PBE predicts that Li2RhF7 in P42/m (species: F2) has an energy cost of F2 loss of 1.56 eV per molecule and a weight fraction released as F2 in the first step of 7.6 %.
r2SCAN gives Cs2CuF6 in I4/mmm an energy cost of F2 loss of 0.85 eV per molecule and a weight fraction released as F2 in the first step of 4.3 %.